First-principles data

Crystal	System	Method	Remark	Desorption energy (E_des) of the etch product [eV]
LaF3(0001) surface	reaction La(OCH3)* + 2 F* → La vacancy + LaF2(OCH3)(g) at a top La atom (originally bonded to 9 F), 1.33 nm^2 surface supercell	ωB97M-V//r2SCAN+rVV10	not checked against measurements	6.62